Calculated properties

| Formula | Symmetry | Case | Functional | Remark | Result |
|---|---|---|---|---|---|
| trigonal BaScIrO6(11-20) slab | P312, trigonal | slab thickness = 5.3 Å | HSE06 | - | calculated smallest direct gap 2.164 eV; largest spin moment on one atom 0.000 μB |
| tetragonal BaCu2Sb2(100) slab | P4/nmm, tetragonal | slab thickness = 4.6 Å | HSE06 | - | work function 3.7 eV |
| trigonal TiCo2P2 | P-3m1, trigonal | substitutional iron on the cobalt site, doped with 16.7% iron | PBEsol | - | density of states within about 0.4 eV of the Fermi level 0.763 states/eV per atom |
| VMo2 | - | film, in (010) orientation,, ~11 Å slab cut parallel to {110} of the cubic parent structure, with Nb occupying the outermost V sites | rMS-RPBEl | - | density of states within about 0.2 eV of the Fermi level 0.788 states/eV per atom |
| tetragonal Nb5Mo | P4/mmm, tetragonal | - | LDA (VWN) | - | density of states within about 0.4 eV of the Fermi level 1.208 states/eV per atom |
| tetragonal MoPtPdNi | P4mm, tetragonal | neutral molybdenum monovacancy, supercell size: 32 atoms, reference: pure elements | optPBE-vdW | doubtful: it includes the strain energy of another functional's geometry | defect formation energy 1.8 eV |
| monoclinic CuInW2O8 | P2, monoclinic | neutral tungsten monovacancy (site 2 of 2), supercell size: 24 atoms | r2SCAN+rVV10 | - | net spin moment of the cell 4 μB; largest spin moment on one atom 0.968 μB |
| triclinic Pb2STe | P1, triclinic | substitutional selenium on the sulfur site (site 2 of 3), 1/6 substitution | N12-SX | - | calculated widest gap near the Fermi level 1.016 eV; calculated gap between filled and empty levels 1.016 eV |
| LaAgSeTe | R-3m | - | r²SCAN | - | lattice constant a 4.805 Å; lattice constant c 35.72 Å |
| CdHgZn2S4 | Pm | neutral Zn-on-Cd antisite, 32-atom cell, from the pure elements | PBEsol | - | defect formation energy -0.4 eV |
| monoclinic Ru5Pt7 | Cm, monoclinic | neutral platinum monovacancy (site 4 of 7), 36-atom cell, Pt-rich growth conditions | r2SCAN+SOC | doubtful: it includes the strain energy of another functional's geometry | defect formation energy 1.6 eV |
| orthorhombic NbPt3(100) slab | Pmmn, orthorhombic | slab thickness = 9.1 Å | r²SCAN | - | surface energy 2.0 J/m² |
| tetragonal Zr2Ti4TaMoGe4 | I4mm, tetragonal | - | PET-MAD-S 1.6 (machine-learned potential) | - | volume 17 Å³ per atom |
| trigonal RbScGeBr6(11-20) slab | P312, trigonal | slab thickness = 3.5 Å | PBEsol | - | surface energy 0.2 J/m² |
| Ta4Nb2C3 | P31m | neutral Nb interstitial, 27-atom cell | r²SCAN | - | largest shift of a host atom 2.180 Å |
| rhombohedral TiRuO3 | R-3, rhombohedral | neutral ruthenium monovacancy, supercell size: 40 atoms, reference: pure elements | r²SCAN | - | defect formation energy -1.3 eV |
| rhombohedral GaAl6P6As | R3m, rhombohedral | neutral arsenic-on-phosphorus antisite (site 6 of 6), supercell size: 42 atoms | HSE06 | - | calculated widest gap near the Fermi level 2.042 eV; calculated gap between filled and empty levels 2.042 eV |
| hexagonal tungsten sulfide selenide | P-6m2, hexagonal | substitutional chlorine on the sulfur site, 1/8 substitution | rev-vdW-DF2 | - | substitution energy 1.6 eV |
| tetragonal Rb3NiF7 | P4/mbm, tetragonal | substitutional oxygen on the fluorine site (6-fold site), 1/28 substitution | r²SCAN | - | calculated widest gap near the Fermi level 1.022 eV; calculated gap between filled and empty levels 0.000 eV |
| cubic SnN2(001) slab | Pa-3, cubic | slab thickness = 12.7 Å | r²SCAN | - | surface energy 1.6 J/m² |
| CoCuPt2NiAl5 | Amm2 | - | r²SCAN | - | density 8.953 g/cm³; mean distance to the nearest neighbour 2.512 Å; lattice constant a 3.037 Å; lattice constant b 4.149 Å; lattice constant c 20.80 Å; mean distance from Co to its 8 nearest neighbours 2.515 Å |
| monoclinic Ti2Nb2Ge7Si | C2, monoclinic | neutral niobium monovacancy (next to 8 Ge and 2 Si), supercell size: 24 atoms | r²SCAN | - | mean outward shift of the defect site's first shell of neighbours -0.048 Å; largest shift of a host atom 0.182 Å |
| Ge2O3 | - | neutral germanium monovacancy (3-fold site) in a sheet, supercell size: 30 atoms | LDA | - | ionization potential 6.4 eV |
| tetragonal Co4Ni5 | I4/mmm, tetragonal | - | r2SCAN+rVV10 | doubtful: it includes the strain energy of another functional's geometry | energy of formation 0.0 eV per atom |
| tetragonal La2VIr4Si3 | P-4m2, tetragonal | substitutional germanium on the silicon site (5-fold site), 1/9 substitution | HSE06 | - | density of states within about 0.4 eV of the Fermi level 0.402 states/eV per atom; spin polarisation near the Fermi level -6.60 %; largest spin moment on one atom 1.514 μB |
| Cr4AgZnS8 | F-43m | V substituting for Cr, 25% V | LDA | - | density of states within about 0.4 eV of the Fermi level 0.447 states/eV per atom; spin polarisation near the Fermi level 77.54 %; net spin moment of the cell 9.9 μB; largest spin moment on one atom 2.571 μB |
| Cs5CuSb2 | R-3m | - | r²SCAN | - | mean electron mass 0.23 electron masses |
| monoclinic PtCu3 | C2/m, monoclinic | - | r2SCAN+D3(BJ)-ATM | - | density of states within about 0.4 eV of the Fermi level 0.299 states/eV per atom |
| hexagonal BaCuBi(11-20) slab | P-6m2, hexagonal | slab thickness = 6.9 Å | r²SCAN | - | calculated smallest direct gap 0.149 eV |
| monoclinic Ba2Al | C2/m, monoclinic | - | MS-B86bl | - | density of states within about 0.2 eV of the Fermi level 1.245 states/eV per atom |
| tetragonal La3Cu4P4O2 | I4/mmm, tetragonal | - | r2SCAN+rVV10 | doubtful: it includes the strain energy of another functional's geometry | energy of formation -1.6 eV per atom |
| triclinic Cu2C3S3 | P-1, triclinic | - | HSE06 | - | density of states within about 0.4 eV of the Fermi level 0.131 states/eV per atom |